At the r²SCAN+rVV10 level, the reaction F* + SiMe3(NMe2) → NMe2* + SiMe3F (SiMe3(NMe2) = (dimethylamino)trimethylsilane) on F-terminated amorphous HfO2 (6.7 F nm⁻²) (slab cell with a surface area of 1.19 nm²) (remark: one patch of a glass that a learned potential made; the slab has a lower form) shows a length of the new N-Hf bond in the product of 2.01 Å.